HSE06 (CP2K, on relaxed structures, force limit: 0.015) run on Sb migration along the Si⁰-Si²⁺-O path at the Si(110)/SiO₂ interface (model C, entry 46, Si-Si bond length 2.36 Å, Si-O-Si bond angle 141°) finished: migration energy barrier = 0.62 eV
DFT-HSE06 run on amorphous SiO₂ cell of charge +1 with a single oxygen vacancy and P migrating via Si³⁺–O–Si⁴⁺ (crossing no. 4, θ(Si–O–Si) = 119°) finished: formation energy E_f with respect to the atom in crystalline silicon and a host of the same charge = 0.75 eV, ΔE of the hop = 0.430 eV, migration energy barrier = 1.11 eV
r2SCAN (VASP, unrelaxed, k points: 4) run on Se_Si defect coordinated to 1 Ge and 3 Si at site 1 in plane 4 of Si₀.₅Ge₀.₅/a-Ti₀.₃₃(Si,Ge)0.67 junction sample 4 finished: segregation energy with respect to a bulk site = -0.44 eV, change in electron Schottky barrier height = -0.452 eV
r2SCAN (our DFT code, on a learned potential's structure, mesh ang: 32) run on Cu Σ27(115) GB with S segregated to the small-volume substitutional site finished: segregation energy normalized by the number of defects = -0.51 eV